{"compound": "orthorhombic Cd4S2SeTe", "space_group": "Cmmm, orthorhombic", "method": "PET-OMAD-S (machine-learned potential)", "enthalpy of formation [eV atom⁻¹]": -0.40}
{"compound": "hexagonal Fe2Se3O9", "space_group": "P63/m, hexagonal", "system": "+3% uniaxial strain along [0001]", "method": "PBEsol", "remark": "not the ground state; doubtful", "harmonic average of the effective mass of holes over crystal directions [mₑ]": 3.198}